DFT results

[PET-OMAD-S (machine-learned potential)] HgCdS2 (P3m1), under biaxial strain of -0.75% in the (0001) plane (remark: without LO-TO splitting): highest zone-center phonon = 293 cm-1
[DFT-PBEsol] GaInSc2O6 (R3), under biaxial strain of +2% in the (11-20) plane (remark: doubtful): hole mass (harmonic mean over directions) = 1.772 m_e